Calculated properties

crystal  system  theory  remark  result
α-cristobalite SiO$_{2}$(101) with a single-silanol density of 4.9 nm⁻²  reaction O-H* + Si2Cl6 → O-SiCl3* + SiHCl3 (first ligand exchange; SiCl3 = trichlorosilyl), in-plane supercell area of 1.63 nm²  r2SCAN+rVV10  this method missed its lab check on barriers; a higher saddle may lie on the way  activation energy from the adsorbed state 1.57 eV; ΔE‡ relative to separated reactants 0.94 eV; reverse activation energy relative to the adsorbed products 2.62 eV; overall activation energy (maximum energy increase from any state to any later state, including desorption) 1.57 eV
Si(100)-(2×1) slab fully H-capped at the dimers, one H per dimer atom  etch step (*Si)2(*SiH)SiF + HF(g) → (*Si)2SiF2 + *SiH2 (HF breaking the Si-Si dimer bond), surface area of 1.18 nm² per cell  HSE06-D3(BJ)//r2SCAN+rVV10  r2SCAN+rVV10 missed its lab check on barriers  activation energy from the adsorbed state 1.55 eV; energy of the transition state relative to the isolated reactants 1.22 eV; energy barrier for the back reaction 2.60 eV